Simulation summary

[r²SCAN] Y4CTe2 (C2/m), (001) surface, 14.6 Å film: surface energy = 0.54 J/m²